Simulation summary

aqueous-phase [Zn(C6H12NO4)(H2O)2]+, distorted octahedral, singlet, ligand bound by 2 alcohol OH, 1 amine N and 1 carboxyl O, protonated at coordinated alcohol O ×2; ligand, in any protonation state: bicinate
functional: B3LYP-D4/C-PCM with no outer waters
distance from the Zn center to the coordinated carboxyl oxygen: 2.047 angstrom
Zn–N(amine) bond length: 2.166 angstrom
Zn–ligand alcohol OH bond length: 2.186 angstrom
shortest Zn–Ow bond distance: 2.087 angstrom
longest Zn–OH2 bond length: 2.153 angstrom